First-principles data

r²SCAN run on ZnAl₁₀O₁₆ in Cm finished: density = 3.91 g/cm³, formation energy ΔEcp relative to the most competing phases = 70 meV atom⁻¹, E_coh = 6.20 eV/atom
r2SCAN+rVV10 run on MgGa₂SiN₄ in Pmn2₁ finished: density = 4.71 g/cm³, formation energy ΔEcp relative to the most competing phases = 6 meV atom⁻¹, E_coh = 5.05 eV/atom
PBEsol run on Ba3Pt8Tl in R3m finished: density = 15.09 g/cm³, formation energy ΔEcp relative to the most competing phases = -13 meV atom⁻¹, DOS at the Fermi level = 0.30 per eV per atom
r²SCAN run on ScCoAl₅ in P4/mmm finished: density = 3.55 g/cm³, formation energy ΔEcp relative to the most competing phases = -4 meV atom⁻¹, E_coh = 4.29 eV/atom, DOS at the Fermi level = 0.30 per eV per atom
r²SCAN run on Mg16Nb31VO96 in P1 finished: density = 4.95 g/cm³, formation energy ΔEcp relative to the most competing phases = 2 meV atom⁻¹, E_coh = 6.48 eV/atom
r²SCAN run on Pb2SiSe4 in P21/c finished: density = 6.01 g/cm³, formation energy ΔEcp relative to the most competing phases = -20 meV atom⁻¹, E_coh = 3.55 eV/atom
r²SCAN run on Cs₃InO₃ in C2/m finished: density = 5.25 g/cm³, formation energy ΔEcp relative to the most competing phases = 8 meV atom⁻¹, E_coh = 3.36 eV/atom
r2SCAN+U run on Ca₂MoO₄ in Pbca finished: density = 4.31 g/cm³, formation energy ΔEcp relative to the most competing phases = 22 meV atom⁻¹